An N atom (bonded to 2 Si at 1.74 to 1.78 Å and 1 Ga at 1.83 Å; 3.0 Å from the defect's centre; 1.1 Å into the amorphous Si3N4 from the interface at the Ga face (0001) of GaN) at an N vacancy (charge +3; 1.4 Å into the GaN from the interface at the Ga face (0001) of GaN) in a stack of Si3N4 on the polar faces of GaN was studied in HSE06 ΔSCF (remark: atoms' shifts narrowly missed their lab check; one small model of the interface), where its core-level N 1s binding-energy shift (relative to the same atom without the defect) equals 1.64 eV. An N atom (in C9H17N2Zr; bonded to 2 C and Zr, and to Zn of the surface; one of 2 alike) of reacted ZrCp(NMe2)3 (split into C9H17N2Zr (on O and Zn) and C2H6N (on Ga)) on bare amorphous InGaZnO4 (coverage 0.86 per nm²) was studied in r2SCAN ΔSCF on r2SCAN+rVV10 geometries (remark: not checked against measurements; one small patch, and a learned potential made the glass; other products may be lower), where its core-level N 1s binding-energy shift (relative to N bonded to 2 C and Zr in gaseous ZrCp(NMe2)3) equals 1.75 eV, its initial-state part of the N 1s shift (relative to N bonded to 2 C and Zr in gaseous ZrCp(NMe2)3) equals 2.76 eV and its final-state (screening) part of the N 1s shift (relative to N bonded to 2 C and Zr in gaseous ZrCp(NMe2)3) equals -1.01 eV. Within PBEsol ΔSCF on r2SCAN+rVV10 geometries, an N atom (bonded to 2 C, and to W of the surface) of intact adsorbed pyridine on clean W(110) (coverage 0.88 per nm²) (remark: not checked against measurements) is found to have a core-level N 1s binding-energy shift (relative to N bonded to 2 C in gaseous pyridine, after adding the adsorbate-free surface's work function) of -1.58 eV. Oxygen-site nitrogen neighboring oxygen-site nitrogen (N_O–N_O) in rutile GeO2 (charge +2, atom: N with 1 N at 1.24 Å and 2 Ge at 1.87 to 2.12 Å, part of the defect) was studied in r2SCAN ΔSCF (remark: such values missed their lab check), where its core-level N 1s binding-energy shift (relative to N on O's site at charge -1) equals 4.55 eV, its initial-state part of the N 1s shift (relative to N on O's site at charge -1) equals 4.96 eV and its final-state (screening) part of the N 1s shift (relative to N on O's site at charge -1) equals -0.41 eV. An N atom (bonded to C and W) of intact adsorbed W(NtBu)2(NMe2)2 on pristine (0001) facet of α-phase Al2O3 (coverage 0.73 per nm²) was studied in r2SCAN ΔSCF on r2SCAN+rVV10 geometries (remark: not checked against measurements; less sure, as electrons probably drifted into a level that the hole pulls down), where its core-level N 1s binding-energy shift (relative to N bonded to C and W in gaseous W(NtBu)2(NMe2)2) equals 1.33 eV and its final-state (screening) part of the N 1s shift (relative to N bonded to C and W in gaseous W(NtBu)2(NMe2)2) equals -0.99 eV. Oxygen-site sulfur neighboring oxygen-site nitrogen (S_O–N_O) in α-quartz SiO2 (charge +1, atom: N with 1 S at 1.74 Å and 2 Si at 1.76 to 1.77 Å, part of the defect) was studied in PBEsol ΔSCF on r2SCAN geometries (remark: such values missed their lab check; less sure, as charge may have moved towards the hole), where its core-level N 1s binding-energy shift (relative to N on O's site at charge -1) equals 5.63 eV. Within PBEsol ΔSCF on r2SCAN geometries, an oxygen vacancy neighboring silicon-site boron (V_O–B_Si) in Si2N2O (Cmc2_1, orthorhombic) (charge +1, atom: N with 1 B at 1.47 Å and 2 Si at 1.74 to 1.75 Å, 1.5 Å from the defect) (remark: such values missed their lab check) is found to have a core-level N 1s binding-energy shift (relative to the perfect crystal) of 0.67 eV. Within PBEsol ΔSCF on r2SCAN geometries, boron-site silicon (Si_B) in h-BN (at the measured lattice, charge +1, atom: N with 2 B at 1.44 Å and 1 Si at 1.66 Å, 1.7 Å from the defect) (remark: such values missed their lab check) is found to have a core-level N 1s binding-energy shift (relative to the perfect crystal) of 0.84 eV. An N atom (in N2; bonded to N, and to Ru of the surface) of reacted N2O (split into N2 (on Ru) and O (on Ru)) on (2×2)-O_hcp/Ru(0001) at θ_O = 0.25 (coverage 0.99 per nm²) was studied in PBEsol ΔSCF on r2SCAN+rVV10 geometries (remark: not checked against measurements; other products may be lower), where its core-level N 1s binding-energy shift (relative to N bonded to N and O in gaseous N2O, after adding the adsorbate-free surface's work function) equals -6.80 eV. An N atom (bonded to 2 Si at 1.63 to 1.64 Å with an angle of 153°; 0.0 Å from the defect's centre; 4.5 Å into the amorphous Si2N2O from the interface) at an N dangling bond (backed by two Si) (charge -1; 4.5 Å into the amorphous Si2N2O from the interface) in a stack of Si2N2O/Si(001) was studied in PBEsol ΔSCF on HSE06 geometries (remark: atoms' shifts narrowly missed their lab check; one small model of the interface), where its core-level N 1s binding-energy shift (relative to the same atom without the defect) equals -3.05 eV, its initial-state part of the N 1s shift (relative to the same atom without the defect) equals -2.52 eV and its final-state (screening) part of the N 1s shift (relative to the same atom without the defect) equals -0.53 eV. An N atom (in C8H24N4Ta; bonded to 2 C and Ta, and to Ti of the surface; one of 2 alike) of reacted Ta(NMe2)5 (split into C8H24N4Ta (on Si and Ti) and C2H6N (on Ti)) on clean C54-TiSi2(001) slab (coverage 0.64 per nm²) was studied in r2SCAN ΔSCF on r2SCAN+rVV10 geometries (remark: not checked against measurements; the thin slab distorts; the surface is metastable, as it has a lower form; other products may be lower), where its core-level N 1s binding-energy shift (relative to N bonded to 2 C and Ta in gaseous Ta(NMe2)5, the mean over its unlike such atoms, after adding the adsorbate-free surface's work function) equals -0.84 eV, its initial-state part of the N 1s shift (relative to N bonded to 2 C and Ta in gaseous Ta(NMe2)5, the mean over its unlike such atoms, after adding the adsorbate-free surface's work function) equals 1.07 eV and its final-state (screening) part of the N 1s shift (relative to N bonded to 2 C and Ta in gaseous Ta(NMe2)5, the mean over its unlike such atoms, after adding the adsorbate-free surface's work function) equals -1.91 eV. Within r2SCAN ΔSCF, interstitial H next to interstitial N in wurtzite AlN (P63mc) (charge 0, atom: N with 4 Al at 1.84 to 1.89 Å, 2.5 Å from the defect) (remark: such values missed their lab check) is found to have a core-level N 1s binding-energy shift (relative to the perfect crystal) of -0.34 eV, an initial-state part of the N 1s shift (relative to the perfect crystal) of -0.37 eV and a final-state (screening) part of the N 1s shift (relative to the perfect crystal) of 0.03 eV. Within r2SCAN ΔSCF on r2SCAN+rVV10 geometries, an N atom (in Cl2H2HfN; bonded to 2 H and Hf; accepting an H bond from N) of the adsorbed product of the step N-HfCl3* + NH3 → N-HfCl2(NH2)* + HCl (earlier: HfCl4 binds at N-H and loses Cl as HCl) on β-Si3N4(0001) slab terminated by 6.0 NH2 and 6.0 NH per square nanometer of surface (coverage 0.67 per nm²) (remark: not checked against measurements; the product may have lower forms) is found to have a core-level N 1s binding-energy shift (relative to N bonded to 3 H in gaseous NH3) of -4.36 eV, an initial-state part of the N 1s shift (relative to N bonded to 3 H in gaseous NH3) of -1.61 eV and a final-state (screening) part of the N 1s shift (relative to N bonded to 3 H in gaseous NH3) of -2.75 eV. An N atom (bonded to 3 C, and to Hf of the surface) of intact adsorbed NMe3 on a-HfO2 (6.7 OH/nm²) (coverage 0.84 per nm²) was studied in r2SCAN ΔSCF on r2SCAN+rVV10 geometries (remark: not checked against measurements; one small patch, and a learned potential made the glass), where its core-level N 1s binding-energy shift (relative to N bonded to 3 C in gaseous NMe3) equals -0.10 eV, its initial-state part of the N 1s shift (relative to N bonded to 3 C in gaseous NMe3) equals 1.39 eV and its final-state (screening) part of the N 1s shift (relative to N bonded to 3 C in gaseous NMe3) equals -1.49 eV. Within RPBE ΔSCF on r2SCAN+rVV10 geometries, an N atom (bonded to H and 2 C, and to Al of the surface) of intact adsorbed HNEtMe on pristine NiAl (110) facet (coverage 1.08 per nm²) (remark: not checked against measurements) is found to have a core-level N 1s binding-energy shift (relative to N bonded to H and 2 C in gaseous HNEtMe, after adding the adsorbate-free surface's work function) of 0.20 eV. Within PBEsol ΔSCF on r2SCAN+rVV10 geometries, an N atom (bonded to 2 H and N, and to Si of the surface) of intact adsorbed N2H4 on bare CoSi2(111), ending in a Si-Co-Si trilayer (coverage 0.91 per nm²) (remark: not checked against measurements) is found to have a core-level N 1s binding-energy shift (relative to N bonded to 2 H and N in gaseous N2H4, after adding the adsorbate-free surface's work function) of 0.64 eV.